DFT results

Compound	Case	Method	Remark	Result
bare TiN (100) substrate	surface Ti atom (bonded to 5 N, and to S of the adsorbate; level with the adsorbate-free surface's top heavy atom; one of 2 alike) beside reacted SF4 (split into FS (on Ti) and 3 × F (on Ti)), coverage = 0.86/nm2	PBEsol ΔSCF on r2SCAN+rVV10 geometries	its lab check passed, but had no case like this; its calibration, in a metal, may not carry over; other products may be lower	Ti 2p3/2 core-level binding energy relative to EF (calibrated against one experimental peak) 454.94 eV
surface-hydroxylated anatase TiO₂(001) (4.7 OH_t/nm²)	surface Ti atom (bonded to 5 O, and to O of the adsorbate; 1.7 Å below the adsorbate-free surface's top heavy atom) beside intact adsorbed MoO2Cl2, coverage = 0.78/nm2	HSE06 ΔSCF on r2SCAN+rVV10 geometries	its lab check passed, but had no case like this; the real surface's full reconstruction is left out; its calibration, in a metal, may not carry over; less sure for a transition metal in a compound	Ti 2p3/2 core ionization energy (relative to the vacuum level of the surface with no adsorbate, calibrated using one experimental peak) 464.00 eV
clean (001)-oriented C54 TiSi₂ surface	surface Ti atom (bonded to 8 Si, and to C of the adsorbate; 0.1 Å below the adsorbate-free surface's top heavy atom) beside intact adsorbed CH2, coverage = 0.64/nm2	RPBE ΔSCF on r2SCAN+rVV10 geometries	its lab check passed, but had no case like this; the thin slab distorts; the surface is metastable, as it has a lower form; its calibration, in a metal, may not carry over	Ti 2p3/2 core-level binding energy relative to EF (calibrated against one experimental peak) 453.71 eV